Simulation summary

## non-crystalline Ga2O3, Ga atom (neighbours O at 1.89, 1.92, 2.01 and 2.07 Å; H at 1.57 Å; nearest metal Ga at 2.92 Å; 1.57 Å from the defect) at an O vacancy holding one H (charge -1; as H on metal; the missing O was bonded to 3 Ga; nearest metals Ga at 1.7 Å, Ga at 1.9 Å, Ga at 2.2 Å, Ga at 2.7 Å and Ga at 3.2 Å)
HSE06 on r2SCAN geometries results
remark: such values missed their lab check; a learned potential made the glass; metals trap two of the electrons, and in HSE06 such forms are almost never as stable as charge +1
NQCC C_Q for Ga-71: -27.0 MHz
electric field gradient asymmetry parameter: 0.26

## reaction Si(CH3)(N(C(CH3)(NCH3))(CH3))* → Me-amd* + SiCH3* on Ru(0001), Me-amd: N,N'-dimethylacetamidinate
harmonic transition-state theory on optB88-vdW//rev-vdW-DF2 results
remark: the same calculation in rev-vdW-DF2 missed its lab check on barriers
log10 of the forward rate constant in s⁻¹ at 200 °C: 10.8
log10 of the forward rate constant in s⁻¹ at 300 °C: 11.3
log10 of the forward rate constant in s⁻¹ at 400 °C: 11.7
log10(k_rev/s⁻¹) at 300 °C, per site at unit coverages: 7.6